Simulation summary

monoclinic Ga2Te2S (space group Cc) | PET-OMAD-S (machine-learned potential) (remark: doubtful: the cell and its end members may not have kept one structure) | formation energy referenced to the Cc phases of Ga2S3 and Ga2Te3: 29.75 meV atom⁻¹
triclinic Ga4Te5S (space group P1) | DFT (LDA) (remark: doubtful: it includes the strain energy of another functional's geometry) | formation energy referenced to the Cc phases of Ga2S3 and Ga2Te3: 20.78 meV atom⁻¹